Q: What does HSE06@PBE give for a sheet of Y₂Se₃?
A: The ionization potential (IP) is 7.3 eV.

Task: estimate the WC result for PVO₄(100) surface in I4̄ (film thickness 7.9 Å).
Answer: ionization potential (IP) 6.7 eV

Q: What does TPSS give for a sheet of BN?
A: The ionization potential (IP) is 5.8 eV.

In the lab, CsCl (Pm-3m) shows an ionisation energy of 7.71 eV (photoelectric threshold).
Task: estimate the HSE06 hybrid DFT result for B1 CsCl(110) surface (film thickness 4.9 Å).
Answer: ionization potential (IP) 6.6 eV